Calculated properties

r2SCAN gives hexagonal Y2ScGa6 (#191) a heat of formation of -0.7 eV per atom. r2SCAN+rVV10 predicts that tetragonal SiO2 (#119) has a min ω_opt(Γ) of -17 1/cm and a highest zone-centre phonon wavenumber with the longitudinal-optical (LO) correction of 1247 1/cm. r2SCAN predicts that monoclinic Pb2HgO2F2 (#12) has an ε∞ of 4.20. r2SCAN predicts that Tc6RuRh (Amm2) has a heat of formation of -0.1 eV per atom.